Computed values

CH3C(CH2)(CH3)NH2 adsorbed on Ru(0001) by RPBE//rev-vdW-DF2 (remark: the same calculation in rev-vdW-DF2 missed its lab check) → energy of formation from CH₄(g), NH₃(g) and H₂(g) 3.55 eV